Simulation summary

- S interstitial at the asymmetric Σ75 (3 4̄ 0)/(2 1̄1 10) grain boundary in bcc Mo (52.2°), site ranked 31 of 93 by stability with a machine-learned interatomic potential (1 = most stable), 0.67 solute atoms/nm²: r2SCAN (remark: the solute changed the boundary's structure) d_min(S-Mo) 2.25 Å, Bader charge of the S solute -1.16 e, S solute Voronoi volume 13.9 Å³
- the reaction HCHO* → CH2* + O* on Al/Ir-terminated IrAl(110): r2SCAN+rVV10//rev-vdW-DF2 (remark: the same calculation in rev-vdW-DF2 missed its lab check) activation energy from the adsorbed reactant 0.48 eV, E_TS relative to the gas-phase reactant -1.10 eV
- vacuum-separated Hf₀.₅Zr₀.₅O₂ (110) slab containing 6 cation planes and constructed from the tetragonal structure (space group P42/nmc), Miller indices referred to a 3.6 × 3.6 × 5.2 Å cell, alternating Hf and Zr planes, 1 NH₃ adsorbed per 26 Å² cell on each surface: r2SCAN+rVV10 (remark: not checked against measurements) energy of the uncleaved crystal above the bulk monoclinic phase (space group P21/c) 94.9 meV per cation
- gaseous TeHBr, name: bromohydridotellurium: binary-encounter-Bethe (BEB) theory on Hartree-Fock orbitals with an ωB97M-V threshold (remark: not checked against measurements) electron-impact TICS at 70 eV 9.49 Å², electron-impact TICS at 100 eV 8.69 Å², electron-impact TICS at 200 eV 6.31 Å², electron-impact TICS at 500 eV 3.46 Å², electron-impact TICS at 1000 eV 2.04 Å²